At the SevenNet-l3i5 (machine-learned potential) level, Re5Si in Cmmm shows an average volume per atom of 14.7 Å3/atom.
According to r2SCAN+rVV10, Si2H2Cl4 in P2_1/c (keeping the Ge2H2Cl4 lattice) (remark: doubtful) has a conduction-band effective mass of 1.78 m_0.
According to PET-OMat-S (machine-learned potential), Sn2Au2CaSr in P-3m1 (remark: without LO-TO splitting) has a top zone-centre optical mode of 193 cm-1.
According to MS0, dreyerite (bismuth vanadium tetraoxide) has a hole effective mass mh* harmonically averaged over directions of 0.765 m_0.
According to HSE03, Ge2W in I4/mmm has a calculated electronic band gap of 0.00 eV.
At the MACE-MPA-0 (machine-learned potential) level, Cd2Pb3S5 in R-3m shows a bulk modulus B of 58 GPa.
At the rVV10 level, C6F4BrNO in P2_1 shows a softest optical mode frequency at q = 0 (negative if unstable) of 27.53 cm-1.
According to PBEsol, Cu2HgSiO4 in Pmn21 (-1.5% uniaxial strain along [010]) has a strain energy of 0.772 meV per atom and an applied uniaxial stress (σ > 0 for tension) of -1.040 GPa.
At the DD-r2SCANH level, WAlO4 in C2/m (+3% biaxial strain in the (100) plane, other dimensions held) shows a calculated lowest direct band-gap energy E_dir of 2.667 eV.
At the SCAN level, Tl2Ti6O in Fm-3m shows a formation energy of -0.78 eV/atom.
At the TM level, Zn3Cd2MgTe6 in Cm (remark: doubtful: it includes the strain energy of another functional's geometry) shows a formation energy of -0.40 eV/atom.
According to SevenNet-0 (machine-learned potential), AlGaIn2O6 in Cm (biaxially strained by +1% in the (010) plane) has an average volume per atom of 12.5 Å3/atom.
At the MACE-MPA-0 (machine-learned potential) level, Ni2PdAgIn2 in Amm2 (remark: without LO-TO splitting) shows a top zone-centre optical mode of 226 cm-1.
At the PBEsol+DMFT level, Ti2SiCrC4 in P3m1 shows a largest long-lived d-shell local moment in the paramagnetic state of 1.201 μB and a largest instantaneous d-electron local moment of 2.151 μB.
At the LDA level, ordered Ga0.5Al0.5As in P-4m2 (shear strain of +5.4% between the [100] and [001] directions) shows a hole effective mass mh* harmonically averaged over directions of 0.155 m_0, a strain energy of 11.45 meV per atom and a tangential stress of 3.050 GPa.
At the SevenNet-l3i5 (machine-learned potential) level, Tl2Ca6O in Fm-3m shows a G_VRH of 14.08 GPa, a Young's modulus E in the Hill approximation of 35.42 GPa, a C11 of 36.80 GPa, a C12 of 18.17 GPa, a C44 of 18.58 GPa and a polycrystalline Poisson's ratio ν (Hill average) of 0.258.